Crystal & Space group & Theory & Remark & Result \\
\hline
Mn4ZnSnC2 & P-6m2 & r²SCAN & metallic, and in good metals electrons carry most of the heat & Pugh's ratio B/G 1.51; longitudinal elastic wave velocity (v$_{l}$) 5.24 km s⁻¹; sound velocity v$_{T}$ (shear mode) 3.11 km s⁻¹; Debye sound velocity v$_{D}$ 3.44 km s⁻¹; T$_{D}$ 441 K; minimum lattice thermal conductivity 1.2 W/m·K \\
Ce$_{2}$Fe$_{2}$O$_{5}$S$_{2}$ & I4/mmm, tetragonal & r²SCAN & - & energy above the convex hull 130 meV/atom; cohesive energy per atom 5.72 eV/atom; ρ$_{calc}$ 5.23 g/cc \\
CeMnI$_{6}$ & P$\bar{3}$1m, trigonal & r2SCAN+U+rVV10 & - & calculated band-gap energy 0.71 eV \\
Cs$_{3}$K$_{2}$CuSb$_{2}$ & R$\bar{3}$m, rhombohedral & r2SCAN+rVV10 shifted to the HSE06 gap & - & calculated absorption threshold measured from the band-gap energy 0.27 eV; direct absorption edge (α = 10 μm⁻¹) 2.54 eV; direct absorption coefficient at 589 nm 0.00 per μm; theoretical maximum power conversion efficiency of a 0.5 μm thick solar cell from direct absorption 16.3 % \\
In4Au2Nd & Pnma & r²SCAN & - & number of 5p electrons per indium atom in filled states 2.1; indium 5p band centre (filled states only, Fermi level at zero) -3.42 eV \\
Tm$_{5}$Ge$_{3}$C & P6$_{3}$/mcm, hexagonal & r²SCAN & - & ρ$_{calc}$ 9.37 g/cc \\
CsCuI2Cl6 & P-1 & r2SCAN+rVV10 & - & Fermi-level DOS including spin-orbit effects 0.39 per eV per atom \\
TmPdGa$_{2}$ & Cmcm, orthorhombic & r²SCAN & - & principal component of the electric field gradient at the palladium site 3.80 ×10²¹ V/m²; Pd quadrupolar asymmetry parameter η$_{Q}$ 0.99; magnitude of the Pd quadrupole coupling constant 60.6 MHz; highest nuclear quadrupole resonance frequency of palladium 16.1 MHz; principal component of the electric field gradient at the gallium site 3.85 ×10²¹ V/m²; Ga quadrupolar asymmetry parameter η$_{Q}$ 0.25 \\
CaMgAl & Pmmn, orthorhombic & r²SCAN & - & principal component of the electric field gradient at the calcium site 0.14 ×10²¹ V/m²; Ca quadrupolar asymmetry parameter η$_{Q}$ 0.91; magnitude of the Ca quadrupole coupling constant 0.141 MHz; highest nuclear quadrupole resonance frequency of calcium 0.028 MHz; principal component of the electric field gradient at the magnesium site 0.76 ×10²¹ V/m²; Mg quadrupolar asymmetry parameter η$_{Q}$ 0.77 \\
La$_{3}$RhPt$_{2}$In$_{3}$ & P$\bar{6}$2m, hexagonal & r²SCAN & - & Fermi-level DOS including spin-orbit effects 0.70 per eV per atom \\
Pu$_{2}$OBr$_{8}$ & Immm, orthorhombic & HSE06 & - & calculated minimum direct band gap 1.15 eV \\
lithium niobate-type ZnGeO$_{3}$ & - & GW (G₀W₀@r2SCAN) & - & calculated band-gap energy 4.19 eV \\